First-principles data

## single CH4 molecule on a suspended graphene membrane with one hydrogen-passivated pore (six atoms of one ring removed, 6 edge sites, one H per site), at the penetration transition state
r2SCAN+rVV10 results
average in-plane displacement of the opening's nearest atoms away from the guest: 0.11 Å
maximum atomic displacement Δr_max within the membrane: 1.00 Å
sheet distortion energy ΔE_dist: 1.07 eV
total magnetic moment: 0.00 μ_B